DFT results

crystal & symmetry & theory & result \\
\hline
Mg$_3$WO$_6$ & R$\bar{3}$ & HSE06 & calculated smallest direct gap 4.91 eV; calculated fundamental gap including spin–orbit effects 4.74 eV \\
Sc4Zr2Ti3Al19 & Pmmm & r²SCAN & volume per atom 17.1 Å³ per atom \\